MACE-MPA-0 (machine-learned potential) run on Au3CuSn4 (C2/m, #12) finished: formation energy per atom = -0.15 eV atom⁻¹
DFT-LDA run on Zr2N2ClBr (R3m, #160), ultrathin sheet, 1L finished: energy of cleavage = 0.16 J/m²
DFT-LDA run on SrAg2AlSb (100) (I4mm, #107), thickness t = 6.7 Å finished: electron work function = 3.76 eV
GGA-PBE run on Al2PAs (11-20) (P3m1, #156), thickness t = 3.9 Å (remark: doubtful: it includes the strain energy of another functional's geometry) finished: surface formation energy = 0.62 J/m²
r²SCAN run on CaCl2 (Fm-3m) finished: cell length a = 6.704 Å
DFT-LDA run on K2PdO2 (010) (Immm, #71), thickness t = 5.3 Å finished: electron affinity (EA) = 1.77 eV
GGA-PBE run on HfZrSn2O8 (P-1, #2) finished: mean atomic volume = 12.9 Å^3/atom
GGA-PBEsol run on KNaAlGaTe4 (I222) (remark: doubtful) finished: static ε_r = 16.1